Calculated properties

Crystal  Space group  Case  Functional  Remark  Surface energy [J/m2]
Ga4Si3O12  I-42d  (101) surface  r2SCAN meta-GGA  may be polar  1.42
Ir4Sb9As3  R3  (11-20) surface  r²SCAN+rVV10  -  1.35
NdLuSc2O6  P21/m  (001) surface  r2SCAN meta-GGA  -  1.56
LiTl2CrF6  Fm-3m  (100) surface  r2SCAN meta-GGA  -  0.34
Li2Ti3Pd2CuIn3  I-4m2  (110) face  r2SCAN meta-GGA  -  1.67
Pb4HfTi3O12  I4mm  (110) face  r2SCAN meta-GGA  -  1.13
GeSiC2  P3m1  (0001) face  r2SCAN meta-GGA  may be polar  3.52
TlSn4  R-3m  (0001) surface  r2SCAN meta-GGA  -  0.29
NaCd4O4  I4/m  (001) face  GGA-PBEsol  -  0.42
Er2Hg3Ga  P3m1  (10-11) face  r2SCAN meta-GGA  perhaps lowered by a distortion  1.10
ZrIrIn  P-62m  (30-32) face  r2SCAN meta-GGA  -  1.61
CaGeAs2  I-42d  (101) face  r2SCAN meta-GGA  perhaps lowered by a distortion  0.58
Ba16CuZn3Ga4N16  Pmmm  (110) face  r²SCAN+rVV10  -  0.56
LiMg2SbP  Cmcm  (110) surface  DFT-LDA  -  0.54
MgAl2GeN4  Pmn21  (110) face  r2SCAN meta-GGA  -  2.06
U2Re2C3  C2/m  (31-1) face  r2SCAN meta-GGA  -  1.65
CdTa2O6  Pnma  (010) face  r2SCAN meta-GGA  -  1.19
CoIrAl6  P-6m2  (21-30) surface, no spin  r2SCAN meta-GGA  -  1.46
BaPt5  P6/mmm  (11-21) face  r2SCAN meta-GGA  -  1.47
ZnGeP2  Pna21  (010) face  r2SCAN meta-GGA  -  0.77
Al4C2SeS  I-4  (101) face  r2SCAN meta-GGA  may be polar  1.67
SbAsTe3  C2/m  (100) face  r²SCAN+rVV10  -  0.21
MgZn2O3  Imm2  (132) face  r2SCAN meta-GGA  -  1.28
SnSe  R3m  (11-26) surface  r²SCAN+rVV10  -  0.37